Simulation summary

Within DFT (PBEsol), FePtB2 (Imma) (on the lattice of FeNiB2) is found to have a calculated bandgap energy of 0.00 eV.